Simulation summary

GGA-PBEsol run on rock salt zirconium mononitride finished: density of states within about 0.2 eV of the Fermi energy = 0.323 states/eV per atom, ⟨v_F⟩ = 10.44 10⁵ m/s
DFT-LDA run on YCo5 (P6/mmm), -1.5% biaxial strain in the (0001) plane, other dimensions held finished: density of states within about 0.2 eV of the Fermi energy = 1.789 states/eV per atom, electron spin polarization in an energy window around E_F = -56.21 %, max. atomic spin moment m_s = 1.347 Bohr magnetons; vs experiment: unstrained YCo5 (CaCu5 type, P6/mmm): ordered moment 1.74 μB (for Co, neutron diffraction)
TPSS run on PtCo3Ge2Si2 (Pm), +2% uniaxial strain along [001] finished: density of states within about 0.2 eV of the Fermi energy = 0.345 states/eV per atom
DFT-LDA run on NiGe (P63/mmc) finished: density of states within about 0.2 eV of the Fermi energy = 0.463 states/eV per atom, ⟨v_F⟩ = 7.200 10⁵ m/s, energy difference ΔE with respect to the Pnma phase = 35.87 meV per atom
GGA-PBE run on LaTiAl2O6 (R32), at 8 GPa finished: density of states within about 0.2 eV of the Fermi energy = 0.278 states/eV per atom, electron spin polarization in an energy window around E_F = 100 %, max. atomic spin moment m_s = 0.920 Bohr magnetons
r²SCAN run on TiMo (Pm-3m) finished: density of states within about 0.2 eV of the Fermi energy = 1.746 states/eV per atom, ⟨v_F⟩ = 4.196 10⁵ m/s
DFT-LDA run on Ti3Mo5 (C2/m), on the lattice of W3Mo5 finished: density of states within about 0.2 eV of the Fermi energy = 1.097 states/eV per atom
TPSS run on RbCuInN2 (P-4m2) finished: density of states within about 0.2 eV of the Fermi energy = 0.899 states/eV per atom
GGA-PBEsol run on Nb2CS MAX phase finished: density of states within about 0.2 eV of the Fermi energy = 0.413 states/eV per atom
GGA-PBE run on Fe2PCl, two-dimensional crystal finished: density of states within about 0.2 eV of the Fermi energy = 0.640 states/eV per atom, electron spin polarization in an energy window around E_F = 1.73 %, max. atomic spin moment m_s = 2.338 Bohr magnetons
GGA-PBEsol run on collapsed tetragonal LaFe2As2 finished: density of states within about 0.2 eV of the Fermi energy = 0.727 states/eV per atom, G_H = 63.27 GPa, Hill Young's modulus E_H = 160.4 GPa, elastic tensor component C11 = 246.1 GPa, elastic tensor component C12 = 87.54 GPa, elastic tensor component C13 = 96.23 GPa
GGA-PBEsol run on WCu (Pm-3m) finished: density of states within about 0.2 eV of the Fermi energy = 1.073 states/eV per atom, ⟨v_F⟩ = 3.991 10⁵ m/s